First-principles data

* triclinic Tc3ReTl2O16 in P-1: r2SCAN+rVV10 compression modulus 20 GPa